Computed values

[r²SCAN] SiPN3 (Pmn21, orthorhombic): net magnetization = 0.00 Bohr magnetons per atom
[diffusion Monte Carlo on cohesion (with LDA's fixed nodes)] dimorphite (As4S3): DMC cohesive energy = 3.01 eV per atom
[r2SCAN+rVV10] MgAl10O16 (R3m): theoretical density = 3.66 g cm⁻³, decomposition energy ΔEd (compound minus competing phases) = 36 meV per atom, atomisation energy per atom = 6.46 eV per atom
[r2SCAN+rVV10] GaGeTe(0001) surface (R-3m, rhombohedral): surface energy per unit area = 0.13 J m⁻²
[r2SCAN+DMFT at 600 K with a fixed double counting, paramagnetic] FeGaAl (P4/nmm, tetragonal), double counting: fixed, bands: r2scan, kelvin: 600: DMFT gap in the paramagnetic phase = 0.0 eV, largest long-lived local moment of the paramagnet along a single axis from dynamical mean-field theory = 0.12 μB, maximum DMFT instantaneous local moment √⟨m_z²⟩ = 1.65 μB
[r2SCAN+U] CaCu3Sn4O12 (Im-3, cubic): V/N = 11.3 A^3/atom
[PBEsol+DMFT at 600 K with a fixed double counting, paramagnetic] FeGa (R-3m, rhombohedral): DMFT gap in the paramagnetic phase = 0.0 eV, maximum DMFT instantaneous local moment √⟨m_z²⟩ = 2.25 μB, largest long-lived local moment of the paramagnet along a single axis from dynamical mean-field theory = 1.65 μB
[r2SCAN+U fit to orders, Monte Carlo] SrBiFeTiO6 (Pc), transition: Néel: antiferromagnetic ordering temperature T_N by total-energy mapping = 315 K